orthorhombic PbSn3O4 (space group No. 38), two-dimensional (2D) nanosheet, 1 ML; PBE+D3(BJ); formation energy -1.20 eV per atom
delafossite PdCoO2 (space group No. 166); PBE; formation energy -0.84 eV per atom
VNbO4 (space group P-421m); PBE; formation energy -2.54 eV per atom
cinnabar-type cadmium(II) telluride; MACE-MPA-0 (machine-learned potential); formation energy -0.39 eV per atom [experimental value: CdTe (F-43m): formation enthalpy -92.5 kJ/mol (single crystal, 298 K)]